Simulation summary

Within DFT (PBE), niccolite (nickel arsenide) (+1% biaxial strain in the (10-10) plane) is found to have a density of states within about 0.2 eV of the Fermi energy of 0.559 states/eV per atom, a Fermi-surface average of vF of 5.453 10⁵ m/s, an elastic strain energy of 1.224 meV atom⁻¹ and a direction-averaged in-plane stress σip (positive for tension) of 1.574 GPa.

Within WC, orthorhombic W-Mo compound WMo (#67) is found to have a density of states within about 0.2 eV of the Fermi energy of 0.557 states/eV per atom and a Fermi-surface average of vF of 7.219 10⁵ m/s.

MnFe5 (P-3m1) (+1.5% biaxial strain in the (0001) plane) was studied in DFT (r2SCAN), where its density of states within about 0.2 eV of the Fermi energy equals 0.996 states/eV per atom, its spin polarisation near the Fermi level equals -20.32 % and its highest spin magnetic moment among all atomic sites equals 2.960 Bohr magnetons.

orthorhombic Pt2GeSi (#26) (+3.38% shear strain between [001] and [100]) was studied in DFT (PBE), where its density of states within about 0.2 eV of the Fermi energy equals 0.234 states/eV per atom.

TiOCl (Pmmn) (-1.5% biaxial strain in the (001) plane) was studied in DFT (LDA), where its density of states within about 0.2 eV of the Fermi energy equals 0.441 states/eV per atom and its direction-averaged in-plane stress σip (positive for tension) equals -3.434 GPa.

Within DFT (r2SCAN), tetragonal BaLaCo2O6 (barium lanthanum cobalt oxide) (#123) (spins ferromagnetic) is found to have a density of states within about 0.2 eV of the Fermi energy of 0.524 states/eV per atom and a spin polarisation near the Fermi level of -61.73 %.

Within DFT (PBEsol), trigonal CrNbMo2C2 (chromium niobium molybdenum carbide) (#156) (on the lattice of TaNbMo2C2) is found to have a density of states within about 0.2 eV of the Fermi energy of 0.606 states/eV per atom, a direction-averaged ωp of 4.306 eV, a ħω_p,ab of 4.479 eV, a c-axis Drude plasma frequency of 3.938 eV, a directionally averaged resistivity–mean free path product of 11.11 10⁻¹⁶ Ω m² and an ab-plane ρ × λ of 9.706 10⁻¹⁶ Ω m².

Ti2NbTa2C5 (R3m) (-0.75% uniaxial strain along [0001]) was studied in DFT (r2SCAN), where its density of states within about 0.2 eV of the Fermi energy equals 0.308 states/eV per atom, its elastic strain energy equals 0.976 meV atom⁻¹ and its uniaxial tensile stress (negative in compression) equals -3.674 GPa.

tetragonal Ni-Cu-Al compound Ni2Cu3Al3 (#99) (at 5 GPa) was studied in DFT (PBE), where its density of states within about 0.2 eV of the Fermi energy equals 0.387 states/eV per atom.

MnFeB8 (P2/m) (-2% uniaxial strain along [001]) was studied in DFT (PBE), where its density of states within about 0.2 eV of the Fermi energy equals 0.167 states/eV per atom, its spin polarisation near the Fermi level equals -14.90 %, its highest spin magnetic moment among all atomic sites equals 0.476 Bohr magnetons, its elastic strain energy equals 7.660 meV atom⁻¹ and its uniaxial tensile stress (negative in compression) equals -17.38 GPa.

monoclinic ZrSi3Ge4 (#8) was studied in PBE+rVV10L, where its density of states within about 0.2 eV of the Fermi energy equals 0.228 states/eV per atom.

Within TPSS, orthorhombic ScBN2 (#25) (on the lattice of AlBN2) is found to have a density of states within about 0.2 eV of the Fermi energy of 0.171 states/eV per atom.